Crystal; Space group; System; Functional; Distance between the Nb-Al neighbours that the load stretches most (at 12.5% tensile strain) [Å]
NbAl3; I4/mmm, tetragonal; D022 lattice held at a constant hydrostatic pressure of 4 GPa and strained in tension along [100], other stresses relaxed, stress and strain counted from the state at pressure; r²SCAN; 3.020